## tetragonal TaNbSn intermetallic (I4mm)
DFT (PBEsol) results
elastic Debye temperature: 344.7 K